crystal & symmetry & functional & result \\
\hline
Ca2Ag3USe6 & C2/m & r2SCAN+rVV10 & calcium electric field gradient (V_zz) 0.96 ×10²¹ V/m²; EFG asymmetry parameter η at the Ca site 0.52; Ca quadrupolar coupling constant C_Q (absolute value) 0.944 MHz; highest ν_NQR(Ca) 0.197 MHz \\
Zr₂Pt₅Si₃ & Cmc2₁, no. 36 & r2SCAN & Zr 4d contribution to N(E_F) in states per eV per Zr atom 0.61; Pt 5d contribution to N(E_F) in states per eV per Pt atom 0.23; Si 3p contribution to N(E_F) in states per eV per Si atom 0.24 \\
Ti₂TaMo₃ & Cmmm, no. 65 & r2SCAN & stiffness matrix element C11 245 GPa; stiffness matrix element C12 196 GPa; stiffness matrix element C13 163 GPa; stiffness matrix element C22 221 GPa; stiffness matrix element C23 160 GPa; stiffness matrix element C33 273 GPa \\
Ba₃Al₃As₅ & R3̄c, no. 167 & r2SCAN+rVV10 & formation enthalpy -1.09 eV/atom \\
Tl4TeBrF & P21/m & r2SCAN+rVV10 & minimum thallium–fluorine bond distance d_min 2.46 angstrom; minimum thallium–tellurium bond distance d_min 3.19 angstrom; minimum thallium–bromine bond distance d_min 3.32 angstrom \\
SrCaCoF₇ & Pnma, no. 62 & r2SCAN+U shifted to the HSE06 gap & direct-transition absorption onset at α = 1 × 10⁴ cm⁻¹ 4.49 eV; calculated absorption onset energy minus bandgap 0.15 eV; direct-transition absorption onset at α = 10 × 10⁴ cm⁻¹ 5.19 eV; optical absorption coefficient for vertical transitions at a wavelength of 589 nm 0.00 per μm; ideal solar conversion efficiency of a 0.5 micron thick PV cell without phonon-assisted absorption 0.0 % \\
BaPdIrO₆ & P312, no. 149 & r2SCAN & largest sphere-integrated spin magnetisation 1.05 μ_B \\
V5CoPt4 & P4/mmm & r2SCAN & Co-projected spin moment magnitude from a calculation with spin-orbit coupling 1.39 μ_B \\
Y3Cu2B2N3 & I4/mmm & r2SCAN & intensity reflection coefficient at 450 nm 23 %; intensity reflection coefficient at 550 nm 22 %; intensity reflection coefficient at 633 nm 38 %; intensity reflection coefficient at 650 nm 42 % \\
RhPdGa₂ & P4/mmm, no. 123 & r2SCAN & V/N 14.1 A^3/atom \\
C10H9F2N3O & P-1 & r2SCAN+rVV10 & mean net atomic charge of C from Bader analysis 0.48 e; mean net atomic charge of H from Bader analysis 0.09 e; mean net atomic charge of O from Bader analysis -1.25 e; mean net atomic charge of N from Bader analysis -1.01 e; mean net atomic charge of F from Bader analysis -0.68 e \\
BaCu₅P₃ & Cmcm, no. 63 & r2SCAN & plasma energy 3.35 eV; rms band velocity at the Fermi level 4.31 ×10⁵ m/s; resistivity–mean free path product (ρλ) 20.2 ×10⁻¹⁶ Ω m²; plasma frequency along the direction where it is lowest 2.14 eV; highest plasma frequency ω_p in any direction 4.24 eV; ρλ product along the best axis 12.8 ×10⁻¹⁶ Ω m² \\